[DFT-HSE06] AgAs2MgTm (P3m1) (remark: 4f levels left out): calculated least direct gap = 1.68 eV, calculated band gap with spin-orbit coupling = 1.09 eV
[r²SCAN, from the optical spectrum] ORb3 (P63/mcm): plasma energy of the free electrons = 1.97 eV
[DFT-r2SCAN] BRe2Ta (I-4): density = 17.75 g/cm³, energy above competing phases = 202 meV/atom, cohesive energy = 7.59 eV/atom, states at Fermi level = 0.56 per eV per atom
[r²SCAN+U] O3SbV (Pnma): volume = 11.8 Å³/atom
[DFT-HSE06] Bi2F9O6Y5 (Cm): free path beyond which half of the heat is carried at 300 K by the Boltzmann equation in HSE06 = 11.6 nm, mean lattice thermal conductivity with one isotope of each element at 300 K by the Boltzmann equation in HSE06 = 1.53 W/(m K), share of the heat-carrying phonons' scattering that is by four-phonon collisions at 300 K by the Boltzmann equation in HSE06 = 10.0 %
[DFT-r2SCAN] As2GaSc (Pmc21): electronic permittivity by r2SCAN = 10.33
[DFT-r2SCAN] BReRu(1 1 0) (Cmmm) (remark: perhaps lowered by a distortion): surface energy = 1.07 J/m2
[DFT-r2SCAN] AuHg4Pd3Sc4 (P4mm): formation energy = -0.71 eV/atom